Calculated properties

At the DFT (PBEsol) level, monoclinic HfTi7N8 [C2/m] shows a formation energy from the elements of -1.94 eV/atom. According to mBEEF, CsRbAg6Te4 [C2/m] (remark: doubtful: it includes the strain energy of another functional's geometry) has a formation energy from the elements of -0.54 eV/atom. According to DFT (LDA), monoclinic Cd4ZnS3Se2 [Cm] (remark: doubtful: it includes the strain energy of another functional's geometry) has a formation energy from the elements of -0.63 eV/atom. At the hybrid DFT (HSE06) level, Ba3CaMg4P4H4 [I4mm] shows a formation energy from the elements of -0.88 eV/atom. According to r²SCAN+SOC, tetragonal Au3In4Sn2 [I-4m2] (remark: doubtful: it includes the strain energy of another functional's geometry) has a formation energy from the elements of -0.25 eV/atom. According to hybrid DFT (HSE06), monoclinic Eu2ZnCu3Ga4 [Cm] (remark: doubtful: it includes the strain energy of another functional's geometry) has a formation energy from the elements of -0.30 eV/atom. At the DFT (r2SCAN) level, tetragonal CaCo2BP [I4mm] (remark: doubtful: it includes the strain energy of another functional's geometry) shows a formation energy from the elements of -0.59 eV/atom. According to r²SCAN+rVV10, tetragonal Fe4Rh5Cu [P4/mmm] (remark: doubtful: it includes the strain energy of another functional's geometry) has a formation energy from the elements of -0.20 eV/atom. According to DFT (PBEsol), rhombohedral IrCo2Al4 [R-3m] has a formation energy from the elements of -0.57 eV/atom. At the r²SCAN+D3(BJ) level, a 2D sheet of orthorhombic Sc2O2ClBr [Pmm2] (1-layer-thick film) shows a formation energy from the elements of -3.22 eV/atom. According to SOGGA, Ba3Rh [Cmcm] (remark: doubtful: it includes the strain energy of another functional's geometry) has a formation energy from the elements of -0.07 eV/atom. According to DFT (PBEsol), monoclinic Ba2SrAu2Zn2As4 [C2/m] has a formation energy from the elements of -0.79 eV/atom.